Cu2SiS3 (Cmc21): theory against experiment

Density. Calculations give 4.08 g/cm³ with HSE06+D3, 3.97 g/cm³ with r2SCANh, 3.89 g/cm³ with HSE06 hybrid DFT, 3.99 g/cm³ with r2SCAN meta-GGA, 4.03 g/cm³ with r2SCAN+rVV10, 3.7 g/cm³ with B3LYP, 4.03 g/cm³ with HSEsol and 4.078 g/cm³ with DFT (PBEsol). In the lab it is 3.81 g/cm³ (high-temperature form).

Lattice thermal conductivity at 300 K. Calculations give 6 W/(m K) with r2SCAN meta-GGA, 3.014 W/(m K) with PET-OMat-S (machine-learned potential), 6.991 W/(m K) with DFT (PBEsol), 6 W/(m K) with Boltzmann equation in r2SCAN, 4.376 W/(m K) with PET-OMAD-S (machine-learned potential) and 6.44 W/(m K) with Boltzmann equation in r2SCAN+rVV10. Measurements give 2.3 W/(m K) (thermal conductivity, high-temperature allotrope, polycrystal, 298 K).